Calculations on a free-standing (001) film of 8 cation layers cut from polar orthorhombic (Pca21) HfO2 (polar axis c, 1×2 cell, with 1 × (O²⁻ added on the positive face and O²⁻ taken off on the negative face) per 52 Å² cell) with r²SCAN+rVV10 (remark: not checked against measurements) yield a mean M–(μ_2-O) bond distance on the face with positive bound charge of 1.98 Å, an avg. Bader charge of O (CN = 2, +P surface) of -1.26 e, a mean M–(μ_4-O) bond distance on the face with positive bound charge of 2.23 Å and an avg. Bader charge of O (CN = 4, +P surface) of -1.37 e. Calculations on a free-standing (001) film of 5 cation layers cut from polar orthorhombic (Pca21) Hf0.5Zr0.5O2 (polar axis c, Hf and Zr in alternate planes, bare, faces named by its polarization as cut) with r²SCAN+rVV10 (remark: not checked against measurements; the film left that phase as it relaxed, and what it became depends on the search) yield a mean M–(μ_2-O) bond distance on the face with positive bound charge of 2.03 Å, an avg. Bader charge of O (CN = 2, +P surface) of -1.27 e, a mean M–(μ_3-O) bond distance on the face with positive bound charge of 2.07 Å, an avg. Bader charge of O (CN = 3, +P surface) of -1.30 e, a mean M–(μ_4-O) bond distance on the face with positive bound charge of 2.25 Å and an avg. Bader charge of O (CN = 4, +P surface) of -1.36 e.